optB88-vdW//rev-vdW-DF2 run on the reaction Co(CO)* → Co* + CO* on Si-terminated CoSi2(111) precovered with 2.7 Co per nm², 1.12 nm² cell (remark: this method puts whole depositions too far uphill; the program warned about an electronic state) finished: ΔEr (each adsorbed species calculated separately) = -0.11 eV
ωB97M-V//ωB97X-D3(BJ) run on gaseous GeCl(OH)2, name: chlorodihydroxogermanium (remark: not checked against measurements) finished: ionization energy without geometry relaxation = 9.24 eV, IE_ad = 7.98 eV, vertical electron affinity = 2.05 eV, electron affinity (adiabatic) = 3.13 eV, first VDE of the corresponding monoanion = 3.99 eV
scalar-relativistic CCSD(T) run on isolated system of one neutral silicon atom and one neutral sulfur atom, lowest electronic state found, relative to the separate atoms (remark: not checked against measurements; less sure, as one determinant describes the pair poorly) finished: interatomic potential at 0.35 Å = 1458.6 eV
B2GP-PLYP-D3(BJ)//ωB97X-D3(BJ) run on the gas-phase dissociative electron attachment e⁻ + Al(GeH3)Cl2 → Al(GeH3)Cl + Cl⁻ (remark: not checked against measurements) finished: reaction threshold energy from thermochemistry at 0 K = 1.41 eV
HSE06 ΔSCF on r2SCAN geometries run on Si2N2O (space group Cmc2_1), nitrogen-on-oxygen antisite complexed with a missing oxygen atom (NO–VO), charge -1, atom: O with 2 Si at 1.62 to 1.63 Å, 3.6 Å from the defect (remark: such values missed their lab check) finished: O 1s core-electron binding energy shift (ΔCEBE) relative to the pristine lattice = -0.66 eV
ωB97M-V//ωB97X-D3(BJ) run on gaseous HfCpBr3, name: tribromo(cyclopentadienyl)hafnium finished: C(2p) character of the hole left by vertical ionisation = 56 %, Br(4p) character of the hole left by vertical ionisation = 39 %, RMS radius of the vertically ionized orbital = 2.5 Å
r2SCAN-D4//PBE0-D3(BJ) run on gas-phase reaction SnH3(OEt) → SnH4 + MeCHO (remark: not checked against measurements) finished: single-step enthalpy barrier at 298 K = 197.1 kJ mol⁻¹
rev-vdW-DF2 run on Ru(10-15) with adsorbed CH2CHCHCH (remark: this method missed its lab check) finished: formation energy relative to CH4(g) and H2(g) = 2.52 eV
r2SCAN on PBEsol geometries run on RhAl (space group Pm-3m), randomly distributed Cu_Al substitutional defects, 2.8 per 100 lattice sites, or 6% of the Al sites finished: g(EF), electronic density of states per atom at the Fermi level = 0.14 states/(eV atom)
scalar-relativistic MP2 run on isolated system of one neutral iron atom and one neutral osmium atom, lowest electronic state found, relative to the separate atoms (remark: not checked against measurements; lacks spin-orbit coupling, which matters here) finished: interatomic potential at 1 Å = 132.2 eV, interatomic potential at 1.1 Å = 76.40 eV, interatomic potential at 1.2 Å = 42.64 eV
transition-state theory on ωB97M-V//r2SCAN+rVV10 run on amorphous SiO2 with 4.1 OH per nm², MoO2Cl2 adsorbed on a full inhibitor layer of trimethoxy(phenyl)silane (bound by SiPh(OMe)3 + H* → SiC8H11O2* + CH4O; 2.1 per nm²), 1.45 nm² cell, gas at 10 Pa (remark: not checked against measurements; one patch of a glass that a learned potential made; the slab has a lower form; with estimated vibrations) finished: log10 of the equilibrium site occupancy (fraction of sites) by the intact molecule at 400 °C, neglecting reactions = -7.9
r2SCAN+rVV10 run on a free-standing (111) film of 5 cation layers cut from monoclinic (P21/c) ZrO2, with 4 × (O replaced by NH) on each face per 49 Å² cell (remark: not checked against measurements) finished: mean effective coordination number CN_eff for cation plane 1 from the top surface and its counterpart from the bottom surface = 5.6, mean effective coordination number CN_eff for cation plane 2 from the top surface and its counterpart from the bottom surface = 6.7, mean effective coordination number CN_eff for cation plane 3 from the top surface and its counterpart from the bottom surface = 6.7
transition-state theory on ωB97M(2)//PBE0-D3(BJ) run on gas-phase reaction Sn(iPr)Cl3 → SnHCl3 + propene (remark: not checked against measurements) finished: log10 of the high-pressure-limit rate constant in s⁻¹ at 200 °C = -22.5, log10 of the high-pressure-limit rate constant in s⁻¹ at 300 °C = -16.2, log10 of the high-pressure-limit rate constant in s⁻¹ at 400 °C = -11.8
LC-ωPBE-D3(BJ)/SMD//B3LYP-D4 run on F⁻ attack on the germanium model cluster GeH2(OH)-GeH3 with Ge–Ge bond rupture in aqueous solution, 3 further explicit waters, etchant at 1 mol/L, associative path (remark: this method missed its lab check; the change with temperature is unreliable; ωB97M-V's barriers for Ge and SiGe are far above those from measured etch rates) finished: decadic logarithm of the Eyring–Polanyi rate per bond in s⁻¹ at 80 °C with etchant at 1 mol dm⁻³ = -9.6
LC-ωPBE-D3(BJ)/SMD//B3LYP-D4 with no outer waters run on the aqueous equilibrium [Ga(H2O)6]³⁺ + Br⁻ ⇌ [GaBr(H2O)5]²⁺ + H2O (remark: the same calculation in ωB97M-V/SMD missed its lab check; the method's mean absolute error on like measurements is 8.8 log units) finished: log₁₀ K_bind (25 °C) = 8.9
LAK on r2SCAN geometries run on amorphous In-Ga-Zn-O (In:Ga:Zn = 1:3:2), O atom (bonded to 2 Ga and 1 Zn at 1.82 to 2.05 Å), defect-free, quenched sample 1 (remark: such values missed their lab check; a learned potential made the glass) finished: ¹⁷O QCC (C_Q) = 4.91 MHz